Q: What does harmonic transition-state theory on RPBE//rev-vdW-DF2 give for TiCl4* dissociation to TiCl3* + Cl* on the (110) face of the γ phase of TiAl, Al-terminated?
A: The log10 of the forward rate constant in s⁻¹ (200 °C) is 8.5, the log10 of the forward rate constant in s⁻¹ (300 °C) is 9.4, the log10 of the forward rate constant in s⁻¹ (400 °C) is 10.0 and the log10 of the reaction probability per collision from the gas (300 °C) is 0.0.